Calculated properties

Q: What does r2SCAN give for a Ba_Ga center in luzonite-type Ga0.75Al0.25As (an ordered alloy)?
A: The Bader charge of the Ba atom (defect charge +1) is 1.28 e, the Bader charge of the Ba atom (defect charge 0) is 1.30 e and the Bader charge of the Ba atom (defect charge -1) is 1.30 e.

Q: What does r²SCAN+rVV10 give for a Ba_Ge center in ordered GeSe0.75S0.25 [P-1] (an ordered alloy, on the 2i site with 1 S + 2 Se neighbours at a mean 2.53 Å)?
A: The Bader charge of the Ba atom (defect charge 0) is 1.40 e.

Q: What does r2SCAN give for a Ba_Hf center in t-hafnium dioxide (remark: this charge state isn't settled; may be far off, from a poor partition)?
A: The Bader charge of the Ba atom (defect charge 0) is 1.55 e, the Bader charge of the Ba atom (defect charge -2) is 1.50 e and the Bader charge of the Ba atom (defect charge -4) is 1.40 e.